Calculated properties

At the DFT (PBEsol) level, CaSnO₂S (P4/mmm) shows a volume of 16.8 Å³ per atom.